{"formula": "monoclinic PdPt5S12", "sg": "C2/m", "case": "+1.6% axial strain in the [100] direction", "xc": "rev-vdW-DF2", "volume per atom [Å³/atom]": 19.3}
{"formula": "hexagonal AlCTiW", "sg": "P-6m2", "case": "+0.5% axial strain in the [1-100] direction", "xc": "r²SCAN", "volume per atom [Å³/atom]": 13.4}
{"formula": "tetragonal LiPt8", "sg": "I4/mmm", "xc": "GGA-PBEsol", "volume per atom [Å³/atom]": 14.6}
{"formula": "cubic Cl6GaY", "sg": "Fm-3m", "xc": "HSE", "volume per atom [Å³/atom]": 31.0}
{"formula": "BaAl2SnO6", "sg": "P21/c", "case": "at 2.5 GPa", "xc": "GGA-PBEsol", "volume per atom [Å³/atom]": 13.0}
{"formula": "rhombohedral C2N2TaTi3", "sg": "R-3m", "xc": "N12", "volume per atom [Å³/atom]": 9.7}
{"formula": "trigonal Al2As3Ga", "sg": "P3m1", "xc": "rSCAN", "volume per atom [Å³/atom]": 22.8}
{"formula": "monoclinic CoHf2Si2", "sg": "C2/m", "xc": "GGA-PBEsol", "volume per atom [Å³/atom]": 15.1}